tetragonal PtRuZr<sub>2</sub>Sb<sub>2</sub> [I-42d, No. 122] (calculated at 600 K) was studied in r2SCAN, where its cubic forces at classical thermal displacements percent of harmonic equals 18, its four phonon percent of heat carrying phonons scattering equals 8 and its tunnelling percent of conductivity equals 5.
Electrons in the conduction band of tetragonal Zn<sub>4</sub>OF<sub>6</sub> [P4<sub>2</sub>/nmc, No. 137] was studied in r2SCAN with spin–orbit coupling, where its highest power factor over relaxation time (300 K) equals 2.6 ×10¹⁰ W/(m K² s), its highest power factor over relaxation time (600 K) equals 7.4 ×10¹⁰ W/(m K² s) and its highest power factor over relaxation time (900 K) equals 13 ×10¹⁰ W/(m K² s).
Within r2SCAN and HSE06, trigonal ZnCuAgF<sub>6</sub> [P-31c, No. 163] is found to have a static permittivity of 12.2.
tetragonal Sr<sub>4</sub>LiSi<sub>4</sub>N<sub>8</sub>F [P4nc, No. 104] (calculated at 300 K) was studied in r2SCAN, where its lattice thermal conductivity within one 100 nm grain (a) equals 2.8 W/(m K), its lattice thermal conductivity within one 100 nm grain (b) equals 2.8 W/(m K) and its lattice thermal conductivity within one 100 nm grain (c) equals 4.9 W/(m K).
tetragonal Hg<sub>2</sub>Mg<sub>3</sub>Se<sub>5</sub> [I-4m2, No. 119] was studied in r2SCAN with spin–orbit coupling (remark: The undoped crystal's own electrons and holes change the coefficient by 10 μV/K or more up to 10¹⁸ per cm³ at 900 K, and the second set's often at heavier doping and lower temperature too. Those values hang on the gap, and on giving electrons and holes the same relaxation time. r2SCAN usually makes a gap too narrow. HSE06 gives these bands a gap of 1.35 eV), where its undoped Seebeck coefficient (600 K) equals -562 μV/K and its undoped Seebeck coefficient (900 K) equals -356 μV/K.
Within r2SCAN, monoclinic TaSnO<sub>3</sub> [C2, No. 5] (calculated at 600 K) is found to have a lattice thermal conductivity within one 100 nm grain (a) of 1.8 W/(m K), a lattice thermal conductivity within one 100 nm grain (b) of 1.7 W/(m K) and a lattice thermal conductivity within one 100 nm grain (c) of 1.1 W/(m K).
Within r2SCAN, CdZnS2 [Pmc21] is found to have a rms displacement along one axis at 0 K (Cd) of 0.045 Å, a rms displacement along one axis at 0 K (Zn) of 0.049 Å and a rms displacement along one axis at 0 K (S) of 0.051 Å.
bixbyite-type praseodymium(III) oxide was studied in r2SCAN, where its rms displacement along one axis at 298 K (Pr) equals 0.068 Å and its rms displacement along one axis at 298 K (O) equals 0.082 Å.
orthorhombic LiNa<sub>3</sub>P<sub>2</sub>O<sub>7</sub> [C222<sub>1</sub>, No. 20] was studied in r2SCAN, where its elastic constant (C11) equals 109 GPa, its elastic constant (C12) equals 38.0 GPa, its elastic constant (C13) equals 34.8 GPa, its elastic constant (C22) equals 87.0 GPa, its elastic constant (C23) equals 21.6 GPa and its elastic constant (C33) equals 104 GPa.
BiScSe3 [P21/m] was studied in r2SCAN+rVV10 and r2SCAN, where its strongest infrared line equals 195 cm-1, its strongest infrared line's intensity equals 637 km/mol, its total infrared intensity equals 2450 km/mol and its highest polar longitudinal frequency equals 295 cm-1.
BaMg5Si3 [Cmcm] was studied in r2SCAN, where its rms displacement along one axis at 0 K (Ba) equals 0.045 Å, its rms displacement along one axis at 0 K (Mg) equals 0.062 Å and its rms displacement along one axis at 0 K (Si) equals 0.056 Å.
orthorhombic MnSr<sub>2</sub>BaS<sub>4</sub> [Cmcm, No. 63] was studied in r2SCAN+rVV10 and HSE06 (remark: has imaginary modes), where its electronic permittivity equals 4.51, its refractive index equals 2.12, its birefringence equals 0.028, its reflectance below the gap equals 0.130, its electronic polarisability equals 27.5 Å³ per formula unit and its highest polar longitudinal frequency equals 356 cm-1.